## PbTiO3 (Pm-3m), on the lattice of PbHfO3
PBE+U results
theoretical bandgap energy: 1.9 eV

## In2Ga2P3Sb (Amm2, orthorhombic), +4.5% shear strain between [001] and [010]
PBE results
theoretical bandgap energy: 0.0 eV

## BaSrIn4P4 (P-3m1, trigonal), on the lattice of BaSrIn4As4
PBE results
theoretical bandgap energy: 0.0 eV

## ZrO2 (Pca21)
PBE+U results
theoretical bandgap energy: 3.8 eV
measured: ZrO2 (phase not stated): band gap 5.8 eV